First-principles data

Q: What does PBEsol give for the neutral V_Si defect in ordered TaSi0.5Ge0.5 (space group Pmm2) (32-atom cell)?
A: The density of states within about 0.4 eV of the Fermi level is 0.479 states/eV per atom.

Task: estimate the MGGAC result for Hf3Zr4N7 (space group C2/m).
Answer: density of states within about 0.4 eV of the Fermi level 0.313 states/eV per atom

Task: estimate the vdW-DF result for HfTaSe2Te2 (space group Cm).
Answer: density of states within about 0.4 eV of the Fermi level 0.472 states/eV per atom

Task: estimate the PBEsol result for FeCo4Ga3 (space group R-3m).
Answer: density of states within about 0.4 eV of the Fermi level 0.580 states/eV per atom and largest spin moment on one atom 2.768 μB

Q: What does PBEsol give for the P_Si defect (site 4 of 4) in WSi4C5 (space group R3m) (1 in 16) (remark: doubtful: the cells may differ in a second way, such as a distortion that only some of them made, so their differences needn't come from the stated change)?
A: The density of states within about 0.4 eV of the Fermi level is 0.228 states/eV per atom.

Q: What does PBEsol give for Sc6SeS5 (space group C2/m)?
A: The density of states within about 0.4 eV of the Fermi level is 0.502 states/eV per atom.

Q: What does HSE06 give for the Zr_V defect (site 2 of 2) in V4InC2Sb (space group P-6m2) (1 in 16)?
A: The density of states within about 0.4 eV of the Fermi level is 0.463 states/eV per atom.

Task: estimate the r²SCAN result for Co4PtNi4 (space group I4/mmm).
Answer: density of states within about 0.4 eV of the Fermi level 0.866 states/eV per atom, spin polarisation near the Fermi level -67.32 % and largest spin moment on one atom 2.023 μB

Task: estimate the rMS-RPBEl result for CaRhGa3 (space group I4mm).
Answer: density of states within about 0.4 eV of the Fermi level 0.462 states/eV per atom

Q: What does r2SCAN+SOC give for Bi substituting for As in BaNbNiAs2 (space group I-4m2) (1 in 10)?
A: The density of states within about 0.4 eV of the Fermi level is 0.656 states/eV per atom.

Task: estimate the WC result for the Ni_Rh defect (11-fold site) in SrRh6Sb3As (space group P-6m2) (1 in 18).
Answer: density of states within about 0.4 eV of the Fermi level 0.485 states/eV per atom

Q: What does PBEsol give for HfTi2N3 (space group P-1)?
A: The density of states within about 0.4 eV of the Fermi level is 0.401 states/eV per atom.